Calculated properties

Task: estimate the rev-vdW-DF2 result for the band of the O-H stretch of hydrogen-bonded OH bonded to Hf and Si (one mode per cell) at the reacting site before the step O-H* + O-HfCl3* → (O)2HfCl2* + HCl (earlier: HfCl4 binds at O-H and loses Cl as HCl) on amorphous SiO2 with 4.1 OH/nm² (computational cell 1.5 nm² in area) (remark: one small patch, and a learned potential made the glass).
Answer: average length of the stretching bonds 0.993 angstrom

Q: What does rev-vdW-DF2 give for the band of the antisymmetric C-H stretch of CH3 bonded to Si (2 modes per cell) at the reacting site after the step SiH3CH3(g) → SiH2CH3* + H* (at the two atoms of one dimer (bare Si and bare Ge)) on clean Si(001)-2×1 (2.4 nm² cell) (remark: the product may have lower forms)?
A: The average length of the stretching bonds is 1.103 angstrom.